Simulation summary

DFT-PBEsol run on Ge9Si5 (space group Cm, monoclinic), neutral Si vacancy (VSi) (site 1 of 5), 42-atom supercell finished: calculated gap between the highest occupied and lowest unoccupied levels = 0.000 eV
GAM run on ReZnF6 (space group R-3, rhombohedral) finished: magnetic moment = 0.4 μ_B/atom